the reaction Al(Me-amd)* → Al* + Me-amd* on Al/Sc-terminated Al3Sc(111) (Me-amd: N,N'-dimethylacetamidinate) was studied in harmonic transition-state theory on RPBE//rev-vdW-DF2, where its log10 of the forward rate constant in s⁻¹ at 200 °C equals 4.2, its log10 of the forward rate constant in s⁻¹ at 300 °C equals 5.6, its log10 of the forward rate constant in s⁻¹ at 400 °C equals 6.7 and its 300 °C reverse rate constant per site at unit coverages, log10(k/s⁻¹) equals 11.1.
Within harmonic transition-state theory on r2SCAN+rVV10//rev-vdW-DF2, the reaction cyclo[C(CHCH2)CHCHCHCH]* → cyclo[C(CHCH)CHCHCHCH]* + H* on Ni(111) (remark: the same calculation in rev-vdW-DF2 missed its lab check on barriers) is found to have a log10 of the forward rate constant in s⁻¹ at 200 °C of 7.2, a log10 of the forward rate constant in s⁻¹ at 300 °C of 8.2, a log10 of the forward rate constant in s⁻¹ at 400 °C of 8.9 and a 300 °C reverse rate constant per site at unit coverages, log10(k/s⁻¹) of 7.3.